Simulation summary

| Crystal | Space group | System | Theory | Cubic anharmonicity of the forces at classical thermal amplitudes as a percentage of the harmonic term | Percentage contribution of four-phonon processes to the scattering of heat-carrying phonons | Percentage of κ$_{lat}$ carried by phonon coherences |
|---|---|---|---|---|---|---|
| CrNbO4 | C2/m | at 600 K | r2SCAN+U | 19 | 7 | 6 |
| UVO$_{5}$ | Pbcm | absolute temperature 300 K | r2SCAN+U | 14 | 7 | 9 |
| tavorite-type LiCo(SO$_{4}$)F | - | absolute temperature 600 K | r2SCAN+U | 21 | 29 | 33 |
| α-LiAlO$_{2}$ | R$\bar{3}$m | absolute temperature 600 K | r2SCAN | 18 | 24 | 7 |
| Be2Sn2AsP3 | C2 | at 300 K | r2SCAN | 16 | 5 | 0.00 |
| Ba2V3O9 | P21 | at 300 K | r2SCAN+U | 15 | 23 | 43 |
| YBiO$_{4}$ | C2/c | absolute temperature 300 K | r2SCAN | 15 | 6 | 9 |
| AlAsO4 | Cmmm | at 600 K | r2SCAN | 14 | 7 | 3 |
| AgZn2AlO4 | I-42m | at 600 K | r2SCAN | 28 | 34 | 19 |
| Th3P4 | I-43d | at 300 K | r2SCAN | 14 | 5 | 4 |
| Ba$_{2}$BiInS$_{5}$ | Cmc2$_{1}$ | absolute temperature 300 K | r2SCAN+rVV10 | 21 | 8 | 9 |
| Sr2Cu(PO4)2 | C2/m | at 300 K | r2SCAN | 14 | 14 | 8 |